Calculated properties

Q: What does PET-MAD-S 1.6 (machine-learned potential) give for a 2D slab of ordered Sn0.5Ge0.5S0.75Te0.25 (remark: doubtful: it includes the strain energy of another functional's geometry)?
A: The formation energy from the elements is -0.24 eV atom⁻¹.

Task: estimate the LDA result for HfMoN2 (hafnium molybdenum nitride) [No. 164].
Answer: formation energy from the elements -1.29 eV atom⁻¹